DFT results

compound	symmetry	system	functional	result
HfCoAl2	Cmcm, #63	-	HSE06 hybrid DFT	DOS within ~0.2 eV of EF 0.353 states/eV per atom
TlCuHfS3	Cmcm, #63	-	HSE06 hybrid DFT	E_form -1.14 eV per atom
Rh5AgIn4	P4/mmm, #123	(101) slab, 9.4 Å thick film	HSE06 hybrid DFT	calculated E_gap 0.00 eV
ScPt2Zn3	P6/mmm	neutral Sc-on-Zn antisite, 36-atom cell	r2SCAN meta-GGA	DOS within ~0.4 eV of EF 0.455 states/eV per atom